Simulation summary

cubic perovskite PbHfO3 was studied in RS-DDH, where its onset of strong absorption (10 per μm) equals 4.242 eV, its reflectance at 589 nm equals 17.34 %, its refractive index at 589 nm equals 2.427, its extinction coefficient at 589 nm equals 0.000, its refractive index at 193 nm equals 2.621 and its extinction coefficient at 193 nm equals 1.302.

BiSc3O6 [#148] (using the YSc3O6 cell parameters) was studied in r2SCAN meta-GGA, where its onset of strong absorption (10 per μm) equals 4.244 eV, its reflectance at 589 nm equals 15.32 %, its refractive index at 589 nm equals 2.286, its extinction coefficient at 589 nm equals 0.000, its refractive index at 193 nm equals 2.567 and its extinction coefficient at 193 nm equals 1.643.

Ca3Al3Sn2VO14 [#150] was studied in optPBE-vdW, where its onset of strong absorption (10 per μm) equals 2.171 eV, its reflectance at 589 nm equals 21.32 %, its refractive index at 589 nm equals 2.680, its extinction coefficient at 589 nm equals 0.287, its refractive index at 193 nm equals 1.786 and its extinction coefficient at 193 nm equals 0.631.

Within r2SCAN+D3(BJ), BNH5Br [Cmc21] is found to have an onset of strong absorption (10 per μm) of 6.430 eV, a reflectance at 589 nm of 7.117 %, a refractive index at 589 nm of 1.728, an extinction coefficient at 589 nm of 0.000, a refractive index at 193 nm of 2.250 and an extinction coefficient at 193 nm of 0.144.

BaNiCl6 [#166] (pressurized to 2 GPa) was studied in r2SCAN meta-GGA, where its onset of strong absorption (10 per μm) equals 0.935 eV, its reflectance at 589 nm equals 22.53 %, its refractive index at 589 nm equals 1.592, its extinction coefficient at 589 nm equals 1.225, its refractive index at 193 nm equals 1.933 and its extinction coefficient at 193 nm equals 0.041.

Within HSE06 hybrid DFT, InAlW2O8 [#164] is found to have an onset of strong absorption (10 per μm) of 5.379 eV, a reflectance at 589 nm of 9.114 %, a refractive index at 589 nm of 1.865, an extinction coefficient at 589 nm of 0.000 and a refractive index at 193 nm of 2.344.

YCsO2 [#194] was studied in r2SCAN meta-GGA, where its onset of strong absorption (10 per μm) equals 3.810 eV, its reflectance at 589 nm equals 11.33 %, its refractive index at 589 nm equals 2.015, its extinction coefficient at 589 nm equals 0.017, its refractive index at 193 nm equals 2.204 and its extinction coefficient at 193 nm equals 0.688.

Mg8TiSi3O16 [#6] was studied in DD-r2SCANH, where its onset of strong absorption (10 per μm) equals 8.648 eV, its reflectance at 589 nm equals 5.216 %, its refractive index at 589 nm equals 1.592, its extinction coefficient at 589 nm equals 0.000, its refractive index at 193 nm equals 1.712 and its extinction coefficient at 193 nm equals 0.000.

Within rev-vdW-DF2, WSCl4 [P-1] is found to have an onset of strong absorption (10 per μm) of 1.991 eV, a reflectance at 589 nm of 27.56 %, a refractive index at 589 nm of 3.100, an extinction coefficient at 589 nm of 0.555, a refractive index at 193 nm of 1.604 and an extinction coefficient at 193 nm of 0.858.

chalcopyrite CuBSe2 [I-42d] was studied in r2SCAN meta-GGA, where its onset of strong absorption (10 per μm) equals 2.712 eV, its reflectance at 589 nm equals 29.87 %, its refractive index at 589 nm equals 3.410, its extinction coefficient at 589 nm equals 0.002, its refractive index at 193 nm equals 2.717 and its extinction coefficient at 193 nm equals 1.726.

monoclinic Y2O3 [#12] (pressurized to 10 GPa) was studied in HSE06 hybrid DFT, where its onset of strong absorption (10 per μm) equals 6.640 eV, its reflectance at 589 nm equals 10.68 %, its refractive index at 589 nm equals 1.971, its extinction coefficient at 589 nm equals 0.000, its refractive index at 193 nm equals 2.474 and its extinction coefficient at 193 nm equals 0.069. Experiment gives Y2O3 (B-type, C2/m) at ambient pressure a refractive index of 1.97 (at 589 nm, only one index listed).

Within r2SCAN meta-GGA, SrTaNO2 [#26] (+2% [010] uniaxial strain, lateral dimensions fixed) is found to have an onset of strong absorption (10 per μm) of 3.196 eV, a reflectance at 589 nm of 21.64 %, a refractive index at 589 nm of 2.727, an extinction coefficient at 589 nm of 0.170, a refractive index at 193 nm of 1.880 and an extinction coefficient at 193 nm of 1.302.